Computed values

r2SCAN+D4 gives Sb_{S} (site 2 of 5) in ordered Cd0.125Zn0.875S0.625Se0.375 (P3m1, No. 156) (1 in every 15 substituted) a substitution energy of 3.13 eV.

r2SCAN+rVV10 gives the (010) face of Sc5ZrRh6 (Cmmm, No. 65) (6.7 Å thin film) a computed electronic band gap of 0.00 eV.

HSE predicts that Ag_{Hg} (site 2 of 2) in Hg2Mo2O7 (P-1, No. 2) (1 in every 8 substituted) has a computed max. energy gap near EF of 1.204 eV, a computed energy gap between occupied and unoccupied states of 0.962 eV, a net spin magnetic moment per cell of 1 μ_B and a largest local magnetic moment (spin contribution) of 0.136 μ_B.

GGA-PBEsol gives Rh7Pd (Fm-3m) a density of states N(E) averaged over approximately EF ± 0.4 eV of 1.501 states/eV per atom.

HSE predicts that WCoNi2 (I-4m2, No. 119) has a density of states N(E) averaged over approximately EF ± 0.4 eV of 0.432 states/eV per atom.

HSE gives MnTeMoO6 (P2_12_12, No. 18) (remark: not the ground state) a computed electronic band gap of 2.91 eV.

optB88-vdW gives ordered In1.5Ga1.5Se4 (R-3m, No. 166) a density of states N(E) averaged over approximately EF ± 0.4 eV of 0.271 states/eV per atom.

LDA gives LaTlI (P-3m1, No. 164) an electron effective mass m* of 0.79 mₑ.